DFT results

Compound, Space group, Case, lab value, Theory, Result
Pt, I4/mmm, -, "Pt (fc cubic, Fm-3m): density = 21.5 g/cm³ (293 K)", DFT (PBEsol), density 21.34 g/cm³; mean distance to the nearest neighbour 2.703 Å; lattice constant a 3.351 Å; lattice constant c 2.703 Å; mean distance from Pt to its 10 nearest neighbours 2.723 Å
Ru2Co2Zn2SiGe, P-4m2, 1 + 1 superlattice, -, SevenNet-l3i5 (machine-learned potential), bulk modulus 194 GPa